{"compound": "As1 Hg4 In1 Se4", "space_group": "R3m", "method": "r2SCAN+rVV10", "compression modulus [GPa]": 54}